First-principles data

1. trigonal La6O6SeS2 in P-31m, No. 162: DFT-PBEsol volume 19.5 Å³/atom